First-principles data

RPBE//rev-vdW-DF2 gives CH3CH2CH2CH* on Rh(111) (remark: the same calculation in rev-vdW-DF2 missed its lab check; some starts fell apart, so it may be short-lived) an E_f (vs. CH4(g), H2(g)) of 3.58 eV.

RPBE//rev-vdW-DF2 gives CH3NC adsorbed on Sc/Si-terminated ScSi(010) (axes c < a < b) (remark: the same calculation in rev-vdW-DF2 missed its lab check) an E_form (ref. CH4(g), NH3(g), H2(g)) of 3.10 eV.

hybrid DFT (HSE06) gives oxygen interstitial (O_i) in a-InGaZnO4 quenched at a rate of 270 K/ps (at a site where it rests at charge 0 as a peroxide ion, with O bonded to Zn at 2.00 Å, In at 2.07 Å, Ga at 2.30 Å, and O bonded to Ga at 1.95 Å, In at 2.31 Å, In at 2.56 Å, Fermi level at the conduction band minimum, against ½O2) (remark: a learned potential made the glass; not checked against measurements, and a related check on crystals missed; one site in one model) an energy of formation for charge state 0 of 1.14 eV.

HISS predicts that a-InGaZnO (In:Ga:Zn = 2:1:3) with one O atom replaced by N (O site with Ga–O = 1.89 Å and In–O = 2.09, 2.19 Å before defect formation, E_F = E_CBM, chemical potentials from ½N2 and ½O2) (remark: a learned potential made the glass; not checked against measurements, and a related check on crystals missed; one site in one model; may include the glass's own relaxation) has an energy of formation for charge state +1 of 5.36 eV and an energy of formation for charge state -1 of 4.10 eV.

HISS predicts that V_O near the interface of orthorhombic Hf0.5Zr0.5O2 with its (100) face on amorphous SiO2 (0.7 Å into the amorphous SiO2 from interface 2, at a site bonded to 1 Hf + 1 Si, Fermi level at the VBM of orthorhombic Hf0.5Zr0.5O2, against O2 molecules) (remark: one site in one model; probably a metastable form; not checked against measurements) has a formation energy for a defect charge of +1 of 0.97 eV.

r2SCAN+rVV10//rev-vdW-DF2 predicts that CCHCCHCHCC* on Ru(10-11) (remark: the same calculation in rev-vdW-DF2 missed its lab check) has an E_f (vs. CH4(g), H2(g)) of 6.84 eV.

HISS predicts that oxygen interstitial close to the amorphous Al2O3/amorphous InGaZnO4 interface (5.3 Å into the amorphous InGaZnO4 from interface 2, bonded to 1 Ga + 1 O + 1 Zn at charge +2, bonded to 1 Ga + 2 In at charge -2, Fermi level at the VBM of amorphous InGaZnO4, against O2 molecules) (remark: one site in one model; the defect moves or rebonds away from this site; its depth differs with its charge; not checked against measurements) has a formation energy for a defect charge of +2 of -2.32 eV.

rev-vdW-DF2 predicts that Al(C2H5)2 adspecies on the Al termination of RuAl(100) (remark: this method missed its lab check) has a formation energy E_f with respect to solid aluminum and gaseous CH4 and H2 of 2.26 eV.